Calculated properties

TS(MoO$_2$Cl$_2$ + Si$_2$H$_6$ → MoO(SiH$_3$O)(SiH$_3$)Cl$_2$, gas-phase addition), via the spin-singlet route by ωB97X-D3(BJ) → imaginary-mode wavenumber (magnitude) 276 cm-1, r(Mo–Si) for the extra bond linking the two reactants 2.84 angstrom, Mo-Si MBO (additional reactant–reactant bond) 0.31, Σq_Hirshfeld (atoms of reactant 1) -0.12 e
transition state of the gas-phase protolysis MoO2Br2 + (CH3)2NNH2 → MoO2(CH3N(CH3)NH)Br + HBr, via the spin-singlet route by ωB97X-D3(BJ) → imaginary-mode wavenumber (magnitude) 67 cm-1, Σq_Hirshfeld (atoms of reactant 1) -0.43 e
transition structure for formation of RhH(CO)$_2$ and SiHCl$_3$ via gas-phase ligand exchange of RhCl(CO)$_2$ with SiH$_2$Cl$_2$, spin multiplicity 1, reaction step 2/2 by ωB97X-D3(BJ) → imaginary-mode wavenumber (magnitude) 50 cm-1, r(Rh–Si) for the extra bond linking the two reactants 2.49 angstrom, Rh-Si MBO (additional reactant–reactant bond) 0.62, Σq_Hirshfeld (atoms of reactant 1) 0.12 e
TS of the protolysis SiBr$_4$(g) + N$_2$H$_4$(g) → SiBr$_3$NHNH$_2$(g) + HBr(g), via the spin-singlet route by ωB97X-D3(BJ) → imaginary-mode wavenumber (magnitude) 114 cm-1, Σq_Hirshfeld (atoms of reactant 1) -0.30 e
the transition state of the gas-phase reaction HfCp2Cl2 + Si(OH)(CH3)(OSiH3)2 → Hf(OSi(CH3)(OSiH3)2)CpCl2 + CpH, singlet path; second reactant: a molecular model of a silanol beside a methyl; surface modeled: a low-k organosilicate by ωB97X-D3(BJ) → imaginary-mode wavenumber (magnitude) 1230 cm-1, Σq_Hirshfeld (atoms of reactant 1) 0.14 e
transition state of the gas-phase protolysis Ru(C2H5)Cp(CO)2 + HCOOH → Ru(C2H5)(HCOO)(CO)2 + CpH, via the spin-singlet route by ωB97X-V → imaginary-mode wavenumber (magnitude) 1379 cm-1, Σq_Hirshfeld (atoms of reactant 1) 0.10 e
the transition state of the gas-phase oxidative addition Ru(C6H6) + H2O → RuH(C6H6)(OH), singlet path by ωB97X-D3(BJ) → imaginary-mode wavenumber (magnitude) 1169 cm-1, Σq_Hirshfeld (atoms of reactant 1) 0.14 e
transition state of the gas-phase reaction Ru(C2H5)Cp(CO)2 + B(OH)(OSiH3)2 → Ru(OB(OSiH3)2)Cp(CO)2 + C2H6, singlet path, step 1 of 2; second reactant: a molecular model of boron's hydroxyl; surface modeled: silica by ωB97X-D3(BJ) → imaginary-mode wavenumber (magnitude) 561 cm-1, r(Ru–H) for the extra bond linking the two reactants 1.92 angstrom, Ru-H MBO (additional reactant–reactant bond) 0.18, Σq_Hirshfeld (atoms of reactant 1) 0.56 e